a vacuum-separated HfO₂ (001) slab containing 6 cation planes and constructed from the tetragonal structure (space group P42/nmc) (Miller indices referred to a 3.6 × 3.6 × 5.2 Å cell, 2 H₂O adsorbed per 25 Å² surface cell on each side) was studied in one-shot HSE06 on r2SCAN+rVV10 orbitals and geometries (remark: not checked against measurements), where its ΔE_bulk of the parent phase relative to the m-phase (P21/c) equals 155.5 meV per cation.

the reaction MoO2(acac)2* + O* → MoO2(CH3C(O)CHC(CH2)O)(acac)* + OH* on Mo(111) (acac: acetylacetonate) was studied in r2SCAN+rVV10//rev-vdW-DF2 (remark: the same calculation in rev-vdW-DF2 missed its lab check), where its barrier height from the separately adsorbed reactants equals 0.70 eV.

Within r2SCAN meta-GGA, a Ga atom (bonded to 5 O; 3.26 Å from the defect) at interstitial H (charge -1; as H on metal; nearest metals Ga at 1.6 Å, Zn at 2.0 Å, Ga at 2.8 Å, In at 3.0 Å and Ga at 3.3 Å) in amorphous InGaZnO₄ (remark: such values missed their lab check; a learned potential made the glass; usually not the lowest form at this charge; includes a lasting rearrangement of the glass) is found to have a nuclear quadrupole coupling constant C_Q of ⁷¹Ga of 24.6 MHz and an EFG asymmetry parameter η of 0.19.

The reaction O-H* + Hf(OiPr)4 → O-Hf(OiPr)3* + iPrOH (Hf(OiPr)4 = tetraisopropoxohafnium) on wurtzite CoO(0001) with 5.7 bridging OH per nm² (a model of cobalt's native oxide) (1.40 nm² cell) was studied in HSE06-D3(BJ)//r2SCAN+rVV10 (remark: r2SCAN+rVV10 missed its lab check on barriers; includes a rearrangement of the surface), where its activation barrier from the adsorbed state equals 0.50 eV.

Within r2SCAN+rVV10, the etch step (*Si)2GeF2 + F(g) → (*Si)GeF3 + *Si• (F• breaking the Ge-Si back bond, from the Ge side; once the site has reacted with 1 F2) on Si0.5Ge0.5(100)-(2×1), with one F on each dimer atom (at a site where one Ge atom starts bonded to F at 1.72, F at 1.77, Si at 2.39, Si at 2.40 Å, 1.22 nm² cell) (remark: its electronic state is in doubt; one random arrangement of the alloy; the etchant has already bound at the start; the saddle may be that of another motion) is found to have a ZPE(TS) − ZPE(IS), with IS the start of the reaction path of -0.03 eV.

the gas-phase reaction Al(dmap)(CH3)2 → Al(dmap) + C2H6 (dmap: 1-dimethylamino-2-propoxide) was studied in r2SCAN-D4//PBE0-D3(BJ) (remark: not checked against measurements), where its enthalpy of reaction at 298 K equals 184.4 kJ mol⁻¹.

The etch step *Pt + *OH + HF(g) → *Pt-F + H2O(g) (HF turning OH into H2O; once the site has reacted with 1 HF) on Pt(111), with a quarter layer of O in fcc hollows (2×2) (surface unit cell of 1.07 nm²) was studied in rev-vdW-DF2//r2SCAN+rVV10 (remark: not checked against measurements; its electronic state is in doubt), where its adsorption energy of the unreacted molecule (negative = exothermic) equals -0.40 eV, its reaction energy ΔE = E(separated products) − E(separated reactants) equals 0.49 eV, its reaction energy ΔE = E(separated products) − E(separated reactants), best site found equals 0.39 eV, its energy of the adsorbed products relative to the separated reactants, before desorption equals -0.81 eV and its energy of the desorbed gaseous product relative to its adsorbed state equals 1.30 eV.

Within optB88-vdW//r2SCAN+rVV10, the reaction [C2H6N]* + HfCp(OMe)3 → OMe* + [C2H6N]Hf(C5H5)(OMe)2 (HfCp(OMe)3 = (cyclopentadienyl)trimethoxohafnium) at a full inhibitor layer of bis(dimethylamino)dimethylsilane (bound by SiMe2(NMe2)2 → SiC4H12N* + C2H6N*; 1.3 per nm²) on pristine W(110) (1.48 nm² surface unit cell) (remark: not checked against measurements; a structure isn't fully relaxed; from a constrained structure, not a true saddle) is found to have a transition-state energy relative to the separated reactants of 1.00 eV and an activation barrier from the adsorbed state of 1.79 eV.

Within r2SCAN + Landauer transport, the Σ99 (771)[1-10] symmetric tilt grain boundary in fcc Cu (remark: this method missed its lab check; may depend on the cell's size) is found to have a resistance-area product of 0.0825 fΩ m², a mean electron reflectivity of 8.80 % and an areal Landauer conductance of 1.067 ×10¹⁵ S/m².

The reaction SiH4(g) → SiH3* + H* (dissociative adsorption) at the two atoms of one dimer (bare Si and bare Si) on otherwise Br-covered Si(001)-2×1 (2.36 nm² cell) was studied in HSE06-D3(BJ)//r2SCAN+rVV10 with a ωB97M-V cluster correction (remark: r2SCAN+rVV10 missed its lab check on barriers), where its activation energy from the adsorbed state equals 0.36 eV, its transition-state energy relative to the separated reactants equals -0.28 eV, its barrier for the reverse reaction equals 2.15 eV and its energetic span δE, max(E_j − E_i) with state j after state i equals 0.36 eV.

a free-standing (101) film of 8 cation layers cut from polar orthorhombic (Pca21) ZrO2 (polar axis c, with 2 × (O replaced by 2 F) on each face per 37 Å² cell) was studied in r2SCAN on r2SCAN+rVV10 geometries (remark: not checked against measurements; includes the effect of the field from its faces' net charge; it may have no barrier to the lower form; only metastable), where its slab excess energy over the bulk crystal and isolated HF and H₂O at 0 K, divided by the combined area of both faces equals -0.308 J/m2, its energy with respect to the bulk monoclinic (P21/c) phase and isolated HF and H₂O molecules at 0 K equals -39.2 meV per cation and its formation energy of the F-substituted slab from the clean slab and HF with loss of H₂O, per O replaced by 2 F (negative if favourable) equals -2.557 eV.

Within HSE06 on r2SCAN geometries, an O atom (bonded to 1 In, 1 Ga and 1 Zn at 1.88 to 2.12 Å) in amorphous InGaZnO_x (In/Ga/Zn molar ratio 3/1/1) (defect-free, melt-quenched sample 1) (remark: such values missed their lab check; a learned potential made the glass) is found to have a C_Q(¹⁷O) of 6.01 MHz.

Within rev-vdW-DF2, solid Hf(C13H14)(OMe)(Me) (C13H14 has SMILES CC(C)(c1ccc[cH-]1)c1ccc[cH-]1) (molecular crystal, P21/c symmetry, primitive-cell Z = 4, hypothetical structure with the Zr analogue as template) (remark: this method missed its lab check on differences between like compounds; melting and decomposition are ignored; this method overstates metal-organics' vapor pressures, on average over tenfold; this functional's sublimation energies depend on the pseudopotentials) is found to have a log10 vapour pressure (Pa) at 25 °C of -2.2, a log10 vapour pressure (Pa) at 75 °C of 0.5, a log10 vapour pressure (Pa) at 125 °C of 2.5, a log10 vapour pressure (Pa) at 175 °C of 4.1 and a T_sub(P_vap = 1 Torr) of 387 K.

Within PBEsol on HSE06 geometries, a boron atom occupying an aluminum lattice site in 2H-aluminium nitride (+1 charge state, S = 1/2, symmetry close to Cs) is found to have a total aluminum spin population of 0.02 electrons, a total boron spin population of 0.00 electrons and a total nitrogen spin population of 0.97 electrons.

anatase TiO2 with 1 Mg for Ti and 2 F for O in 8 formula units (lowest arrangement found, stress-free, space group Cm) was studied in r2SCAN+rVV10 (remark: not checked against measurements), where its avg. bond distance for Ti equals 1.934 Å, its d_min of Ti bonds equals 1.787 Å, its effective coordination number of Ti equals 5.7, its maximum displacement of titanium atoms from their ideal sites equals 0.16 Å, its avg. bond distance for Mg equals 2.005 Å and its d_min of Mg bonds equals 1.920 Å.

CH₄ adsorbate on the silicon-terminated (112) face of tetragonal-phase MoSi₂ was studied in rev-vdW-DF2 (remark: this method missed its lab check), where its E_ad (negative = bound) equals -0.14 eV.

Within transition-state theory on rev-vdW-DF2//r2SCAN+rVV10, the reaction O-H* + Ru(tmm)(CO)3 → O-Ru(CO)3(tmm·H)* (Ru(tmm)(CO)3 = tricarbonyl(trimethylenemethane)ruthenium) at a full inhibitor layer of (3-aminopropyl)triethoxysilane (bound by APTES + H* → SiC7H18NO2* + C2H6O; 1.4 per nm²) on a-SiO₂ with a surface OH coverage of 4.1 per nm² (1.45 nm² surface unit cell, gas-phase pressure of 10 Pa) (remark: not checked against measurements; an unconfirmed saddle; one patch of a glass that a learned potential made; the product can fall back, so it assumes a further step that takes 1 s; the slab has a lower form; with estimated vibrations) is found to have a log10 of the net turnover frequency in s⁻¹ at 150 °C, neglecting competing reactions of -21.9, a log10 of the net turnover frequency in s⁻¹ at 250 °C, neglecting competing reactions of -20.4 and a log10 of the net turnover frequency in s⁻¹ at 350 °C, neglecting competing reactions of -19.4.

Within r2SCAN-D4//ωB97X-D3(BJ), gaseous TiCl3 (name: titanium trichloride) (remark: not checked against measurements) is found to have an IE_ad of 8.67 eV, a vertical electron affinity (VEA) of 1.45 eV, an adiabatic electron affinity (EA_a) of 1.84 eV and an anion vertical detachment energy of 2.30 eV.

Within r2SCAN+rVV10, the reaction Si-Si + NH3 → Si-NH2 + H-Si of one molecule with one Si-Si bond in hydrogenated amorphous silicon-carbon alloy (a-SiC:H) with 42 at.% H (model composition Si₄₀C₄₄H₆₀) (at one 2.39 Å bond picked for a low transition state, with the attacked Si bonded to 2 C and 2 Si, and the leaving Si to 1 H, 2 C and 1 Si at angles of 98°, 116° and 116° to the bond, at the transition state) (remark: the glass is a bond-switching model) is found to have an imaginary frequency ω_i of the unstable mode in an otherwise rigid glass of 134 1/cm, a d(Si_attacked–Si_leaving) of 3.23 Å, a distance between the attacked Si and the N of the molecule of 1.88 Å, a N(molecule)–H(transferred) distance of 1.06 Å and a Si···H distance (leaving atom to transferred atom) of 2.21 Å.

Within ωB97M-V/SMD//B3LYP-D4, the second transition state in the aqueous cleavage of the Si-O bond of SiF3-OB(OH)2 (a cluster model of borosilicate glass) by HF (3 further explicit waters, etchant at 1 mol/L, associative path; at this point: Si-O forms and H transfer) is found to have a Wiberg index of the scissile Si–O bond to the leaving group of 0.59, an IAO charge on the central Si atom of 2.02 e, an IAO partial charge of the leaving oxygen atom of -0.87 e and a Wiberg bond order of the Si–O bond being formed of 0.18.

gaseous AsH2(SMe) (name: (methanethiolato)arsine) was studied in binary-encounter-Bethe (BEB) theory on Hartree-Fock orbitals with an ωB97M-V threshold (remark: not checked against measurements), where its maximum total ionisation cross section by electron impact equals 11.5 Å² and its electron energy at the peak of the ionisation cross section equals 62 eV.

Within RPBE//rev-vdW-DF2, C15 HfZn2 (space group Fd-3m) (remark: not checked against measurements) is found to have a Gibbs formation energy at 200 °C, harmonic phonons of -0.177 eV/atom, a Gibbs formation energy at 300 °C, harmonic phonons of -0.173 eV/atom and a Gibbs formation energy at 400 °C, harmonic phonons of -0.168 eV/atom.

Within rev-vdW-DF2, CH₃C(O)CHC(CH₂)O(a) → CH₂C(O)CHC(CH₂)O(a) + H(a) on the Co(0001) facet (remark: this method missed its lab check) is found to have an activation energy (E_a) relative to the adsorbed reactant state of 0.78 eV.

an isolated Cl⁰–Hg⁰ atom pair (lowest-energy state found, classical scattering from the repulsive branch, as a function of c.m. collision energy) was studied in scalar-relativistic PBE0 (remark: not checked against measurements), where its momentum-transport cross section for collisions at 100 eV equals 4.36 Å², its momentum-transport cross section for collisions at 300 eV equals 2.71 Å², its momentum-transport cross section for collisions at 1000 eV equals 1.48 Å² and its momentum-transport cross section for collisions at 3000 eV equals 0.758 Å².